With HSE06, we obtain for Al1 Ca1 O6 Sm1 Ti1 (space group #7) (remark: 4f levels left out) a calculated energy gap of 4.96 eV. With RPBE, we obtain for a (013)-oriented orthorhombic Mn2B surface a RPBE molecular adsorption energy of N2 of -0.38 eV. Calculations on O4 Si1 V2 (space group #51) with r2SCAN yield an atomic volume of 10.0 Å^3/atom. With r2SCAN, we obtain for Pt3AuS4 (space group Cmmm) a bulk elastic modulus of 124 GPa. With a fit to the RPA's screening (on r2SCAN's bands), we obtain for Bi1 Ga2 La1 O6 (space group #36) an inverse screening length of 1.41 Å⁻¹. With HSE06, we obtain for Cr8 P8 Rb1 Sr5 (space group #38) a calculated energy gap of 0.00 eV. With r2SCAN, we obtain for Ca1 Mg1 Mo6 S8 (space group #1) a fixed-lattice temperature coefficient of the bandgap dE_g/dT around 300 K using r2SCAN phonons of -0.402 meV/K. Calculations on L12 Pt3Al with r2SCAN yield a mass per unit volume of 17.28 g/cm3, a formation energy ΔEcp relative to the most competing phases of 17 meV atom⁻¹, a cohesive energy (E_coh) of 5.88 eV per atom and a N(EF) of 0.69 per eV per atom. Experiment gives Pt3Al (phase not stated) a density of 17.453 g/cm³ (X-ray). Calculations on interstitial H in chalcopyrite BeSiAs2 (space group I-42d) with the study of a defect in HSE06 (with r2SCAN+rVV10's lattice and size correction) yield an EC − ED (HSE06) of 0.76 eV, an acceptor transition level of the defect above the valence band maximum (HSE06) of 0.89 eV, a depth of the deepest CTL from the closest band edge (HSE06 hybrid functional) of 0.76 eV and a H⁺ interstitial formation energy at the valence band edge with respect to gas-phase H2 (HSE06 hybrid functional) of 1.35 eV. Calculations on a (40-41)-oriented In4 O8 Ti1 surface (space group #146) with r2SCAN yield a γ_surf of 0.98 J m⁻². With r2SCAN, we obtain for a (0001)-oriented Al4 Ir5 Si2 surface (space group #164) a work function Φ of 4.81 eV. Calculations on Ba1 O6 Te1 Ti1 (space group #163) with HSE06 yield a calculated energy gap of 4.29 eV. With r2SCAN+rVV10, we obtain for Ni2 Sb4 Te4 Th5 (space group #82) a shear modulus of 40 GPa and an elastic modulus of 101 GPa. Calculations on the (100) surface of Ca3Ag8PdV16O48 (space group P4) with r2SCAN yield a γ_surf of 0.68 J m⁻². Calculations on a (051)-oriented Cu1 Hf3 In1 Ir2 Sb2 surface (space group #44) with PBEsol (remark: may be polar) yield a γ_surf of 1.84 J m⁻². Calculations on Cl2 N1 Ta1 (space group #12) with the study of doping limits (r2SCAN+rVV10, against HSE06's band edges) yield an E_pin(p-type) − E_VBM of 1.64 eV and an n-type doping limit below the CBM of -0.13 eV.